crystal, symmetry, theory, lowest zone-center optical phonon frequency (negative if imaginary) [cm⁻¹]
CuAu-ordered GaAlAs2, P-4m2, PET-OMat-S (machine-learned potential), 85.93